First-principles data

| Compound | Space group | Case | Method | Remark | Result |
|---|---|---|---|---|---|
| Be1 Cd1 O2 | I$\bar{4}$2d | - | G₀W₀@r2SCAN, before the exciton | - | computed band gap by G0W0, before the exciton 3.38 eV |
| B2 C2 Y1 | P4/mbm | - | r2SCAN | - | volume 10.2 Å³/atom |
| Cu8 Mn1 | I4/mmm | - | r2SCAN | - | volume 11.8 Å³/atom |
| La1 Si6 Th2 | I4$_1$/amd | - | r2SCAN | - | bulk modulus 100 GPa |
| MgOsO4 | Cmmm | (010) surface | r2SCAN | - | surface energy 0.83 J/m2 |
| B1 Ca1 Co1 | P4/nmm | - | r2SCAN+rVV10 | - | formation energy -0.30 eV/atom |
| Ge2 Sc7 Te2 | Imm2 | spin-paired calculation | r2SCAN | - | formation energy -0.91 eV/atom |
| Er1 Ga1 O3 | P6$_3$cm | - | HSE06 | 4f moments left out | net magnetic moment 0.00 μB/atom |